Formula  Symmetry  Theory  Computed smallest direct band-gap energy Eg,dir [eV]
K2O6PuRb3  C2/m, No. 12  HSE06  3.54